DFT results

Within r2SCAN, manganese diantimonide(111) (Pa-3) (11.2 Å thick film) is found to have a density of electronic states g(E) within roughly 0.4 eV on either side of the Fermi level of 0.400 states/eV per atom, a degree of spin polarisation around EF of 6.52 % and a largest local spin magnetic moment μ_spin of 4.030 μB.
Within r2SCAN+D3(BJ), Mo5S3Se7 (Cm) is found to have a cell length a of 15.97 Å, a lattice constant b of 3.264 Å, a unit-cell edge length c of 11.35 Å, a theoretical density of 6.338 g/cm³, a mean NN distance of 2.463 Å and a conventional unit-cell parameter β of 92.05 deg.